Simulation summary

low-density amorphous InGaZnO4 (4.75 g/cm³), In atom (with a share of the trapped electrons; neighbours O at 2.21, 2.21, 2.24 and 2.29 Å; nearest metal In at 3.14 Å; 1.76 Å from the defect) at an O vacancy (charge 0; the missing O was bonded to 3 In; nearest metals In at 1.8 Å, In at 1.9 Å, In at 2.3 Å, Ga at 3.2 Å and Zn at 3.6 Å) by LAK ΔSCF on r2SCAN geometries (remark: not checked against measurements; a learned potential made the glass) -> In 3d core-level binding energy shift relative to the In average in the defect-free film -0.16 eV
SnF4(001) slab, ligand transfer F* + SiCl2(CH3)2 → Cl* + SiFCl(CH3)2, which hands Cl to a top Sn atom (originally bonded to 6 F), in-plane supercell area: 1.65 nm2 by r2SCAN+rVV10 -> r(Cl–Sn) for the newly formed bond, product 2.27 angstrom
gaseous PF3, name: phosphorus trifluoride by B2GP-PLYP-D3(BJ)//ωB97X-D3(BJ) (remark: not checked against measurements) -> adiabatic ionization energy (AIE) 11.25 eV
bond scission in Mo(NH2)F6* to give MoF6* and NH2* on a β-Mo2N(001) slab terminated by Mo and N atoms by RPBE//rev-vdW-DF2 (remark: the barrier may be too low, as DFT didn't follow the whole path) -> reaction barrier measured from the adsorbed reactant 0.30 eV
C15b AuBe5, r2SCAN-optimized geometry by PBEsol -> product of bulk resistivity and electron mean free path, ρ₀λ, for constant mean free path 13.3 ×10⁻¹⁶ Ω m²
gas-phase oxidative addition Ir(hfac)(CO) + NH3 → IrH(hfac)(NH2)(CO), hfac: hexafluoroacetylacetonate by ωB97M-V//ωB97X-D3(BJ) (remark: this method missed its lab check on activation energies) -> enthalpy of activation at 298 K (singlet pathway, from separated reactants) -71.2 kJ/mol
the gas-phase reaction NiCp2 + NH3 → NiCp(NH2) + CpH by r2SCAN-D4//PBE0-D3(BJ) (remark: not checked against measurements; the saddle lies below the separated products; the barrier from the reactants' complex may be much higher) -> one-step activation enthalpy at 298 K relative to the separated reactants 124.6 kJ/mol
B_S in free-standing monolayer 1T-HfS2 by HSE06 (remark: the spin is unsure; such sites, shapes and spins missed their lab check) -> net spin magnetic moment (q = -1) 0.0 Bohr magnetons